r²SCAN+rVV10 predicts that trigonal Hf3S5Te (space group P3m1, No. 156) (+2.4% biaxial strain parallel to (0001)) has an electronic DOS in a window of about ±0.2 eV centered on the Fermi energy of 0.167 states/eV per atom. HSE06 gives cubic niobium monoxide (NbO) (space group Pm-3m, No. 221) an electronic DOS in a window of about ±0.2 eV centered on the Fermi energy of 0.236 states/eV per atom. r2SCAN gives monoclinic WMoP2Sb2 (space group Cm, No. 8) (-2.4% biaxial strain parallel to (001)) an electronic DOS in a window of about ±0.2 eV centered on the Fermi energy of 0.179 states/eV per atom, an E_strain of 19.40 meV per atom and a half-trace of the in-plane stress tensor (compression negative) of -7.419 GPa. PBEsol gives monoclinic hafnium titanium selenide (HfTi2Se6) (space group C2/m, No. 12) (-0.8% biaxial strain parallel to (001)) an electronic DOS in a window of about ±0.2 eV centered on the Fermi energy of 0.492 states/eV per atom, an E_strain of 0.796 meV per atom and a half-trace of the in-plane stress tensor (compression negative) of -0.608 GPa. r²SCAN+D3(BJ)-ATM gives monoclinic Hf-Pd-Au compound Hf2Pd3Au4 (space group C2/m, No. 12) an electronic DOS in a window of about ±0.2 eV centered on the Fermi energy of 0.298 states/eV per atom. N12-SX predicts that tetragonal Ni2W2Si3Ge (space group P4mm, No. 99) has an electronic DOS in a window of about ±0.2 eV centered on the Fermi energy of 0.488 states/eV per atom. LDA predicts that MnP-type MoAs (space group Pnma) has an electronic DOS in a window of about ±0.2 eV centered on the Fermi energy of 0.599 states/eV per atom. HSE06 predicts that PdCu2Zn2 (space group R-3m) has an electronic DOS in a window of about ±0.2 eV centered on the Fermi energy of 0.194 states/eV per atom. TASK gives tetragonal BaAlTe2F (space group P4/mmm, No. 123) (in the unit cell of BaScTe2F) an electronic DOS in a window of about ±0.2 eV centered on the Fermi energy of 0.134 states/eV per atom. vdW-DF-cx gives monoclinic Y2FeMoCSi2 (space group Cm, No. 8) an electronic DOS in a window of about ±0.2 eV centered on the Fermi energy of 0.650 states/eV per atom. r2SCAN gives WIrO4 (space group Cmmm) (+1% biaxial strain in the (100) plane) an electronic DOS in a window of about ±0.2 eV centered on the Fermi energy of 0.242 states/eV per atom and a half-trace of the in-plane stress tensor (compression negative) of 5.841 GPa. LDA predicts that monoclinic Pt-Co-Cu-Al compound PtCo2Cu2Al5 (space group C2/m, No. 12) has an electronic DOS in a window of about ±0.2 eV centered on the Fermi energy of 0.383 states/eV per atom.